BeMg2TeSeS (Cm) by AM05 (remark: doubtful: it includes the strain energy of another functional's geometry) -> alloy formation enthalpy from the Cm parent compounds BeMg2Te2Se and BeMg2SeS2 -16.69 meV/atom